Calculated properties

crystal & space group & theory & compression modulus [GPa] \\
\hline
Fe$_8$Sn & No. 139 & PET-OMat-S (machine-learned potential) & 136 \\
Ba$_2$SrB$_2$O$_6$ & No. 12 & PBEsol & 82 \\
Ta2Nb9 & C2/m & PBEsol & 187 \\
Zr$_5$Ti$_2$N$_7$ & No. 166 & PBEsol & 273 \\
Cu$_6$InSn & No. 187 & MACE-MPA-0 (machine-learned potential) & 106 \\
Ni$_5$In & No. 65 & PET-OMat-S (machine-learned potential) & 169 \\
MgPd$_2$Ag$_6$ & No. 12 & EAM (force field) & 101 \\
ordered In$_{0.125}$Ga$_{0.875}$P$_{0.75}$As$_{0.25}$ & No. 8 & GFN1-xTB (tight binding) & 68 \\
Ti4CrPd3 & P4/mmm & MACE-MPA-0 (machine-learned potential) & 153 \\
ordered HfZrMo$_{0.25}$W$_{0.75}$Ir & No. 215 & PET-MAD-S 1.6 (machine-learned potential) & 161 \\
Rb2PdH2 & I4/mmm & PBEsol & 16 \\
ScAuIn & No. 194 & PBEsol & 100 \\
BeZnTe$_2$ & No. 8 & PBEsol & 55 \\
Rb$_2$LiAlF$_6$ & No. 164 & PBEsol & 25 \\
D022 WNi$_3$ & - & PBEsol & 277 \\
LaCu$_3$ & No. 194 & PBEsol & 79 \\
Al$_3$In$_2$GaSe$_6$ & No. 8 & PET-OMAD-S+D3(BJ) (machine-learned potential) & 36 \\
Cu$_3$AgGe$_4$P$_4$S$_4$ & No. 160 & PBEsol & 83 \\
MgZrSb & No. 129 & SevenNet-0 (machine-learned potential) & 50 \\
CaYSeS & No. 160 & MACE-MPA-0 (machine-learned potential) & 66 \\
Co2Cu4AgAl & Pmm2 & MACE-MPA-0 (machine-learned potential) & 130 \\
BaSr$_2$Fe$_2$SnO$_9$ & No. 164 & r2SCAN & 164 \\
Ru$_3$Co$_2$Ni$_2$ & No. 8 & PBEsol & 273 \\
Au9Cu2Ag & Cmmm & PET-OMat-S (machine-learned potential) & 128 \\
CsRbNbCl$_4$Br$_2$ & No. 119 & r2SCAN & 13 \\
ordered Mg$_{0.5}$Zn$_{0.5}$InSiN$_3$ & No. 1 & PET-MAD-S 1.6 (machine-learned potential) & 168 \\
TaNb$_2$WC$_4$ & No. 160 & PET-OMat-S (machine-learned potential) & 306 \\
Li2IrSi3 & P63/mmc & PBEsol & 121 \\
ordered Ba$_{0.5}$Sr$_{0.5}$Rh$_3$Zn$_2$ & No. 191 & PBEsol & 128 \\
tetragonal Ag$_{2}$BeCl$_{4}$ & I$\bar{4}$2m & r2SCAN & 19 \\
ScGaAl & No. 62 & PBEsol & 91 \\
copper monosulfide & No. 216 & LDA & 103 \\